Task: estimate the one-shot HSE06 on r2SCAN+rVV10 orbitals and geometries result for a free-standing HfO2 slab (parent phase: polar orthorhombic Pca21, orientation: (011), cation layers: 8) (polar axis c, with 1 HF taken up on each face per 37 Å² cell) (remark: not checked against measurements; the bare film is only metastable; it may have no barrier to the lower form; sensitive to the arrangement of H; only metastable).
Answer: change in ionisation energy from the bare film (from the bulk band edge, mean of both faces) 1.77 eV